Calculated properties

Formula & Space group & System & Theory & Result \\
\hline
Hf2Zr2NbN5 & R3m & Ti substituting for Zr (site 2 of 2), 16.7% Ti & r2SCAN+SOC & average DOS within approximately ±0.4 eV of the Fermi level 0.345 states/eV per atom \\
rhombohedral IrCo₂Ni₂Al₅ & R3m & tin-on-aluminum substitution (SnAl) (next to 4 Co and 4 Ni), 5% Sn & PBE & average DOS within approximately ±0.4 eV of the Fermi level 0.547 states/eV per atom; DOS spin polarization near E_F -9.67 %; M_tot per cell 3.198 μB; maximum spin magnetic moment on a single atom 0.482 μB \\